Calculated properties

PBE0-D3(BJ) on r2SCAN+rVV10 geometries gives the reaction P-O + H2O → P-OH + H-O of one molecule with one P-O bond in BPSG dielectric containing three boron and two phosphorus atoms per 14 silicon atoms (represented by Si$_{28}$B$_6$P$_4$O$_{75}$) (attack on P in one PO4 unit, breaking a representative 1.56 Å bond to the O that bridges 1 P and 1 Si at 151°) (remark: not checked against measurements; the glass is a bond-switching model; other bonds change too) a pre-reactive complex energy relative to the separated reactants (free molecule and empty glass) of -0.92 eV. r2SCAN+rVV10 gives the reaction Si-C + H2 → Si-H + H-C of one molecule with one Si-C bond in non-crystalline SiOCN with 11 atom % H (represented by Si$_{40}$O$_{40}$N$_{18}$C$_{10}$H$_{14}$) (at one 1.99 Å bond picked for a low transition state, with the attacked Si bonded to 2 O, 1 N and 1 C, and the leaving C to 4 Si at angles of 101°, 109° and 119° to the bond) (remark: not checked against measurements; the glass is a bond-switching model) a pre-reactive complex energy relative to the separated reactants (free molecule and empty glass) of -0.14 eV. r2SCAN+rVV10 gives the reaction Si-CH3 + H2 → Si-H + CH4 of one molecule with one Si-CH3 bond in hydrogenated amorphous silicon carbonitride (SiCN:H) with 39% H (modelled as Si36N22C28H54) (at one 1.87 Å bond picked as typical, with the attacked Si bonded to 2 N and 2 C, and the leaving C to 3 H and 1 Si at angles of 107°, 111° and 115° to the bond) (remark: not checked against measurements; the glass is a bond-switching model) a pre-reactive complex energy relative to the separated reactants (free molecule and empty glass) of -0.09 eV. rev-vdW-DF2 on r2SCAN+rVV10 geometries predicts that the reaction Si-H + H2 → Si-H + H2 of one molecule with one Si-H bond in a-SiN:H with 20 at.% H (Si$_{44}$N$_{62}$H$_{26}$ model) (at one 1.49 Å Si–H bond selected for a low transition-state energy, attacked Si coordinated by 1 H and 3 N, leaving H by 1 Si) (remark: not checked against measurements; the glass is a bond-switching model) has a pre-reactive complex energy relative to the separated reactants (free molecule and empty glass) of -0.01 eV. rev-vdW-DF2 on r2SCAN+rVV10 geometries gives the reaction Si-N + NH3 → Si-NH2 + H-N of one molecule with one Si-N bond in Si$_3$N$_4$ in non-crystalline form (one bond selected for low E$_{TS}$, r = 1.8 Å, CN(attacked Si) = 4 N, CN(leaving N) = 3 Si, θ(Si–N–Si) = 114° and 115° relative to the bond) (remark: not checked against measurements; a learned potential made the glass; other bonds change too) a pre-reactive complex energy relative to the separated reactants (free molecule and empty glass) of -0.67 eV. r2SCAN on r2SCAN+rVV10 geometries predicts that the reaction Si-Si + H2O → Si-OH + H-Si of one molecule with one Si-Si bond in amorphous Si$_{40}$O$_{70}$ cell representing SiOₓ at x = 1.75 (at one 2.29 Å bond picked for a low transition state and as typical, with the attacked Si bonded to 3 O and 1 Si, and the leaving Si to 3 O and 1 Si at angles of 100°, 109° and 120° to the bond) (remark: not checked against measurements; the glass is a bond-switching model) has a pre-reactive complex energy relative to the separated reactants (free molecule and empty glass) of 0.41 eV. rev-vdW-DF2 on r2SCAN+rVV10 geometries predicts that the reaction Si-O + H2S → Si-SH + H-O of one molecule with one Si-O bond in amorphous carbon-doped silicon oxide (SiCOH) with a methyl/Si molar ratio of two thirds (represented by Si$_{27}$C$_{18}$O$_{45}$H$_{54}$) (single reaction site picked for a low TS: breaking bond 1.63 Å, first shell of attacked Si 4 O, first shell of leaving O 2 Si, angle at leaving atom 126°) (remark: not checked against measurements; the glass is a bond-switching model) has a pre-reactive complex energy relative to the separated reactants (free molecule and empty glass) of -0.32 eV. PBE0-D3(BJ) on r2SCAN+rVV10 geometries predicts that the reaction Si-CH3 + HCl → Si-Cl + CH4 of one molecule with one Si-CH3 bond in organosilicate glass (SiCOH) with one methyl group to each Si (modelled as Si22C22O33H66) (at one 1.84 Å bond picked as typical, with the attacked Si bonded to 3 O and 1 C, and the leaving C to 3 H and 1 Si at angles of 110°, 111° and 112° to the bond) (remark: not checked against measurements; the glass is a bond-switching model) has a pre-reactive complex energy relative to the separated reactants (free molecule and empty glass) of -0.41 eV. r2SCAN+rVV10 predicts that the reaction Zr-O + HCl → Zr-Cl + H-O of one molecule with one Zr-O bond in ZrO$_2$ in non-crystalline form (single reaction site picked for a low TS: breaking bond 2 Å, first shell of attacked Zr 6 O, first shell of leaving O 2 Zr, angle at leaving atom 146°) (remark: not checked against measurements; a learned potential made the glass; other bonds change too; the search is unsure in glasses with a metal) has a pre-reactive complex energy relative to the separated reactants (free molecule and empty glass) of 0.81 eV. rev-vdW-DF2 on r2SCAN+rVV10 geometries gives the reaction Si-O + HF → Si-F + H-O of one molecule with one Si-O bond in Al$_2$SiO$_5$ in non-crystalline form (at a representative 1.7 Å Si–O bond, with the attacked Si coordinated by 4 O, and the leaving O by 2 Si and 1 Al at 92° and 139° to that bond) (remark: not checked against measurements; a learned potential made the glass; other bonds change too; the search is unsure in glasses with a metal; includes a lasting rearrangement of the glass) a pre-reactive complex energy relative to the separated reactants (free molecule and empty glass) of -0.29 eV. PBE0-D3(BJ) on r2SCAN+rVV10 geometries predicts that the reaction B-O + HF → B-F + H-O of one molecule with one B-O bond in borosilicate glass with a 4:15 molar ratio of boron to silicon (model composition Si$_{30}$B$_8$O$_{72}$) (one bond chosen for product stability, 1.38 Å long, coordination 3 O at the attacked B and 2 B at the leaving O, angle at that O 130°) (remark: not checked against measurements; the glass is a bond-switching model) has a pre-reactive complex energy relative to the separated reactants (free molecule and empty glass) of -0.31 eV. PBE0-D3(BJ) on r2SCAN+rVV10 geometries predicts that the reaction Si-N + NH3 → Si-NH2 + H-N of one molecule with one Si-N bond in Si$_2$N$_2$O in non-crystalline form (attack at Si bearing 1 O and 3 N, on one 1.87 Å bond picked for its low-lying product, the leaving N shared by 3 Si at 89° and 153° to the bond) (remark: not checked against measurements; a learned potential made the glass) has a pre-reactive complex energy relative to the separated reactants (free molecule and empty glass) of -0.60 eV.